Calculated properties

Within r²SCAN, Nb1 W4 (P-1, triclinic) is found to have a lattice constant a of 3.187 Å, a lattice constant b of 5.292 Å, a lattice constant c of 5.297 Å, a density of 16.93 g/cm³, a mean distance to the nearest neighbour of 2.750 Å and a mean distance from Nb to its 8 nearest neighbours of 2.780 Å.
Al5P3Sb2 (R3m) was studied in PET-OMAD-S (machine-learned potential), where its volume equals 24 Å³/atom.
Cs3 S2 Se2 Ta1 (Fmm2, orthorhombic) (+2% biaxial strain in (001), no Poisson relaxation) was studied in DD-r2SCANH, where its calculated smallest direct gap equals 4.606 eV.
SnPbGe2Si8 (P1) was studied in GGA-PBEsol (remark: doubtful: it relaxed to a cell whose proportions differ from the given one's by over 8%), where its transverse speed of sound in a polycrystal equals 3.381 km/s and its elastic Debye temperature equals 393.6 K.